{"formula": "Ag2HfSO6", "sg": "Fm-3m", "case": "P = 10 GPa", "xc": "DFT (r2SCAN)", "CBM effective mass [mₑ]": 0.35}
{"formula": "HfZrSeO5", "sg": "Pm", "xc": "r²SCAN+rVV10", "CBM effective mass [mₑ]": 0.55}